{"compound": "Sr2RuSnO6", "space_group": "P4/mbm", "method": "DFT (PBE)", "ΔH_f [eV atom⁻¹]": -2.0}
{"compound": "PtSiCSn", "space_group": "R3m, #160", "system": "at 4 GPa", "method": "rev-vdW-DF2", "remark": "without LO-TO splitting", "highest-frequency Γ mode without LO–TO splitting [cm-1]": 777}
{"compound": "HfF2I2", "space_group": "Cmmm", "system": "+0.8% uniaxial strain along [100]", "method": "PBE+D3(BJ)", "calculated lowest direct band-gap energy E_dir [eV]": 1.632}
{"compound": "ordered WSe0.5Te1.5", "space_group": "P3m1, #156", "system": "at 4 GPa", "method": "PBE+D3(BJ)-ATM", "mean atomic volume [Å³ per atom]": 22}
{"compound": "L12 TiZn3", "space_group": "Pm-3m", "method": "optB88-vdW", "incompressibility [GPa]": 101}
{"compound": "In2GaAl3N6", "space_group": "Cm, #8", "method": "DFT (PBEsol)", "mean atomic volume [Å³ per atom]": 12}
{"compound": "YScGaN3", "space_group": "I4mm", "method": "PET-OMAD-S (machine-learned potential)", "ΔH_f [eV atom⁻¹]": -1.3}
{"compound": "SnSe", "space_group": "Fm-3m", "system": "on the lattice of GeSe", "method": "DFT (PBE)", "G_H [GPa]": 28.52, "VRH Young's modulus [GPa]": 78.53, "elastic stiffness c11 [GPa]": 262.8, "elastic stiffness c12 [GPa]": 27.73, "elastic stiffness c44 [GPa]": 4.51, "Voigt-Reuss-Hill Poisson ratio ν_VRH": 0.377, "experiment": "unstrained SnSe (Pnma): Young's modulus = 26.4 GPa (ultrasonic pulse echo); unstrained SnSe (α, Pnma): shear modulus = 16 GPa, Poisson's ratio = 0.22"}
{"compound": "Nb2RuCo3", "space_group": "P63/mmc", "method": "SCAN", "calculated band gap E_g [eV]": 0.0}
{"compound": "Heusler TiFe2Sn", "system": "+1% biaxial strain in the (001) plane, other dimensions held", "method": "DFT (PBE)", "calculated band gap E_g [eV]": 0.0}
{"compound": "Cu2Se", "space_group": "Pn-3m", "method": "DFT (PBE)", "electron effective mass [mₑ]": 0.35}
{"compound": "TaNbCo3Cu3", "space_group": "P-6m2, #187", "system": "+2.4% biaxial strain in the (11-20) plane", "method": "MACE-MPA-0 (machine-learned potential)", "total energy per atom referenced to zero strain [meV per atom]": 14.25, "mean in-plane stress (negative in compression) [GPa]": 7.369}